DFT results

[optB86b-vdW on r2SCAN geometries] RuSi [Pm-3m], tin diffusion by exchange with a vacancy, substitutional on the Si site, paired with V_Si (remark: not checked against measurements): solute-vacancy binding energy (positive if they attract) = 0.35 eV
[PBEsol on r2SCAN geometries] CZr [Fm-3m], rhenium diffusion by exchange with a vacancy, substitutional on the Zr site, paired with V_Zr (remark: not checked against measurements): solute-vacancy binding energy (positive if they attract) = 1.26 eV
[optB86b-vdW on r2SCAN geometries] C2SiTi3 [P63/mmc], niobium diffusion by exchange with a vacancy, substitutional on the Si site, paired with V_Si (remark: not checked against measurements): solute-vacancy binding energy (positive if they attract) = -0.05 eV
[r2SCAN] B2Zr [P6/mmm], gallium diffusion by exchange with a vacancy, substitutional on the Zr site, paired with V_Zr (remark: not checked against measurements; may not be converged with the cell's size): solute-vacancy binding energy (positive if they attract) = 0.51 eV
[RPBE on r2SCAN geometries] RhAl [Pm-3m], Cr migration by the vacancy mechanism, on Al's site, paired with a vacancy of Al (remark: not checked against measurements): solute-vacancy binding energy (positive if they attract) = -0.05 eV
[r2SCAN] NbB2 [P6/mmm], Be migration by the vacancy mechanism, on Nb's site, paired with a vacancy of Nb (remark: not checked against measurements; the ideal crystal is unstable in this method): solute-vacancy binding energy (positive if they attract) = 0.51 eV
[optB86b-vdW on r2SCAN geometries] HfC [Fm-3m], Ag migration by the vacancy mechanism, on C's site, paired with a vacancy of C (remark: not checked against measurements): solute-vacancy binding energy (positive if they attract) = 0.16 eV
[RPBE on r2SCAN geometries] MoP [P-6m2], chromium diffusion by exchange with a vacancy, substitutional on the Mo site, paired with V_Mo (remark: not checked against measurements): solute-vacancy binding energy (positive if they attract) = 0.02 eV
[RPBE on r2SCAN geometries] RhSi [Pnma], ruthenium diffusion by exchange with a vacancy, at a Rh lattice site with a paired Rh vacancy, cell axes ordered b < a < c (remark: not checked against measurements): solute-vacancy binding energy (positive if they attract) = 0.08 eV
[PBEsol on r2SCAN geometries] CW [P-6m2], indium diffusion by exchange with a vacancy, substitutional on the C site, paired with V_C (remark: not checked against measurements): solute-vacancy binding energy (positive if they attract) = 0.55 eV
[PBEsol on r2SCAN geometries] NV2 [P-31m], yttrium diffusion by exchange with a vacancy, on the V sublattice, in a pair with one V vacancy (remark: not checked against measurements): solute-vacancy binding energy (positive if they attract) = 1.23 eV
[optB86b-vdW on r2SCAN geometries] PtAl2 [Fm-3m], Y migration by the vacancy mechanism, on Al's site, paired with a vacancy of Al (remark: not checked against measurements; may not be converged with the cell's size): solute-vacancy binding energy (positive if they attract) = 0.65 eV